First-principles data

isolated neutral Tc–I diatomic system, lowest electronic state found, head-on collision, by centre-of-mass energy
functional: scalar-relativistic ωB97M-V
remark: not checked against measurements
r_min at 1 eV: 1.999 Å
r_min at 3 eV: 1.916 Å
r_min at 10 eV: 1.747 Å
r_min at 30 eV: 1.526 Å
r_min at 100 eV: 1.240 Å
r_min at 300 eV: 0.973 Å

isolated neutral Ti–Co diatomic system, lowest electronic state found, head-on collision, by centre-of-mass energy
functional: scalar-relativistic CCSD(T)
remark: not checked against measurements
r_min at 30 eV: 1.098 Å
r_min at 100 eV: 0.886 Å
r_min at 300 eV: 0.692 Å
r_min at 1000 eV: 0.509 Å
r_min at 3000 eV: 0.3449 Å